Computed values

Within TM, NaPoSe2 (I4_1/amd) (remark: doubtful: it includes the strain energy of another functional's geometry) is found to have a ΔEf of -0.56 eV per atom.